Formula, Symmetry, Case, Theory, Remark, Result
Pt3SnS2Se6, "P3m1, no. 156", -, LDA, -, DOS near E_F (about ±0.4 eV) 0.163 states/eV per atom
NaCl-type hafnium carbide, -, -, PBEsol, doubtful, DOS near E_F (about ±0.4 eV) 0.141 states/eV per atom
V2AsP, Amm2, -, WC, -, DOS near E_F (about ±0.4 eV) 0.688 states/eV per atom
CoNiSi2, Pmn21, under -1.5% of biaxial strain in the (100) plane (on the ordered crystal's own axes), r2SCAN, -, DOS near E_F (about ±0.4 eV) 0.278 states/eV per atom
SnSi3Ge4, "R3m, no. 160", "neutral Ge vacancy (site 3 of 4), cell size N_atoms = 32", LDA, -, DOS near E_F (about ±0.4 eV) 0.218 states/eV per atom
Hf2S, P63/mmc, "Ta substituting for Hf, 1 in 16", PBEsol, -, DOS near E_F (about ±0.4 eV) 0.495 states/eV per atom
IrCo2, Immm, "neutral Ir vacancy, under +4.5% of biaxial strain in the (010) plane, 24-atom cell", PBE, -, DOS near E_F (about ±0.4 eV) 1.573 states/eV per atom; total spin moment m_s of the cell 0.006 μB; maximum local spin moment 1.649 μB
In2GaP2Bi, "P3m1, no. 156", "Si incorporated on the Bi sublattice, 1 in every 4 substituted", LDA, -, DOS near E_F (about ±0.4 eV) 0.114 states/eV per atom
δ-SnAu, "P6_3/mmc, no. 194", -, PBEsol, -, DOS near E_F (about ±0.4 eV) 0.343 states/eV per atom
CuMg3O4, "Pm-3m, no. 221", "neutral Cu vacancy, cell size N_atoms = 32", r2SCAN, -, DOS near E_F (about ±0.4 eV) 0.156 states/eV per atom
Ta6CN2, "P-31m, no. 162", -, PBEsol, -, DOS near E_F (about ±0.4 eV) 0.328 states/eV per atom
AlIn2P3, "P-3m1, no. 164", "neutral In vacancy, cell size N_atoms = 24", revTPSS, -, DOS near E_F (about ±0.4 eV) 0.531 states/eV per atom
HfZr2N3, P-3m1, "F substituting for N (next to 6 Zr), 16.7% F", LDA, -, DOS near E_F (about ±0.4 eV) 0.389 states/eV per atom
Ga2PbGeTe2, "C2/m, no. 12", -, rev-vdW-DF2, -, DOS near E_F (about ±0.4 eV) 0.131 states/eV per atom
Al2Ru2Mo2WNb, "P-4m2, no. 115", "Zn incorporated on the Al sublattice (site 1 of 2), doped with 12.5% zinc", PBEsol, -, DOS near E_F (about ±0.4 eV) 0.907 states/eV per atom
Si8CGe7, "Amm2, no. 38", -, RPBE, -, DOS near E_F (about ±0.4 eV) 0.071 states/eV per atom
Ga5CoY, "P4/mmm, no. 123", -, r2SCAN, -, DOS near E_F (about ±0.4 eV) 0.311 states/eV per atom
TiN (titanium nitride), "P6_3/mmc, no. 194", "C incorporated on the N sublattice, 1 in every 18 substituted", PBEsol, -, DOS near E_F (about ±0.4 eV) 0.356 states/eV per atom
MoW4C5, "Cm, no. 8", "neutral C vacancy (site 4 of 5), cell size N_atoms = 30", r2SCAN, -, DOS near E_F (about ±0.4 eV) 0.227 states/eV per atom
Cu2Se, Cmcm, "As substituting for Se, 6.25% As", PBE, -, DOS near E_F (about ±0.4 eV) 0.102 states/eV per atom
CaCu5, P6/mmm, "Zr substituting for Ca, 1 in 6", PBEsol, -, DOS near E_F (about ±0.4 eV) 0.442 states/eV per atom
Co7Mo3Ti3, "R3m, no. 160", -, LDA, -, DOS near E_F (about ±0.4 eV) 1.348 states/eV per atom
HfTiN2, P4/mmm, "As substituting for N (next to 4 Hf and 2 Ti), 12.5% As", BLYP, -, DOS near E_F (about ±0.4 eV) 0.410 states/eV per atom
GeSi2C2Sn, P3m1, -, rev-vdW-DF2, -, DOS near E_F (about ±0.4 eV) 0.112 states/eV per atom
LuNi2B2C (lutetium nickel borocarbide), "I4/mmm, no. 139", -, PBE, doubtful, DOS near E_F (about ±0.4 eV) 0.390 states/eV per atom
Zr4HfN5, "Immm, no. 71", -, r2SCAN+rVV10, -, DOS near E_F (about ±0.4 eV) 0.300 states/eV per atom
Hf4CN, "Cmmm, no. 65", -, BLYP, -, DOS near E_F (about ±0.4 eV) 0.512 states/eV per atom
TaWTe4, P-6m2, under -3% of biaxial strain in the (0001) plane, LDA+SOC, doubtful, DOS near E_F (about ±0.4 eV) 0.487 states/eV per atom
ZnNi2O4, "I4_1/a, no. 88", -, PBEsol, -, DOS near E_F (about ±0.4 eV) 0.492 states/eV per atom; spin polarization around the Fermi energy 81.03 %; maximum local spin moment 0.747 μB
Ti3HfSi4, "Pm, no. 6", "Nb incorporated on the Ti sublattice (site 3 of 3), doped with 8.33% niobium", PBEsol, -, DOS near E_F (about ±0.4 eV) 0.380 states/eV per atom
TaMoN, P4/nmm, "C substituting for N, 1 in 8", PBE, -, DOS near E_F (about ±0.4 eV) 0.287 states/eV per atom
MnFe2Co4Ni5, Pmmm, "Cu substituting for Co (next to 4 Fe and 8 Ni), 25% Cu", PBEsol, -, DOS near E_F (about ±0.4 eV) 1.011 states/eV per atom; spin polarization around the Fermi energy -20.87 %; total spin moment m_s of the cell 14.92 μB; maximum local spin moment 2.726 μB